Simulation summary

Calculations on substitutional tungsten (W_Ga) with additional hydrogen near the a-SiO2/a-InGaZnO4 heterointerface (2.7 Å into the a-InGaZnO4 from interface 1) with HSE (remark: one site in one model; this method missed its lab check) yield an a_iso (183W, atom with the most spin, q = 0) of -109.0 MHz.

With DD-PBE0, we obtain for interstitial molecular O2 in amorphous indium gallium oxide (In:Ga = 1:1) (cavity-adjacent position occupied in the 0 charge state by spin-triplet O2, both O atoms uncoordinated by metal) (remark: a learned potential made the glass; not checked against measurements, and a related check on crystals missed; one site in one model) an Ec − ε(0/2−) of 0.82 eV, an Ec − ε(0/−) of 0.90 eV and an Ec − ε(−/2−) of 0.74 eV.

Calculations on the gas-phase dissociative ionization e⁻ + CF3CH=CHCF3 → CF3CHCH⁺ + CF3 + 2 e⁻ (parent molecule: (E)-1,1,1,4,4,4-hexafluoro-2-butene) with B2GP-PLYP-D3(BJ)//ωB97X-D3(BJ) (remark: this method's mean absolute error is over its lab check's limit) yield a thermochemical onset at 0 K of 13.85 eV.

Calculations on an O atom (bonded to 3 Hf at 1.99 to 2.32 Å; 3.3 Å from the defect's centre; 3.0 Å into the amorphous HfO2 from the interface) at an O vacancy (charge +2; 4.2 Å into the amorphous HfO2 from the interface) in a stack of (001)Si/HfO2 structure with r²SCAN ΔSCF on HSE06 geometries (remark: atoms' shifts narrowly missed their lab check; one small model of the interface; includes a wider rearrangement of the stack; atoms move off their sites; the defect has rebonded away from its first site; not converged with the cell's size) yield an O 1s core-level shift (CLS) referenced to the same atom in the defect-free cell of 1.15 eV.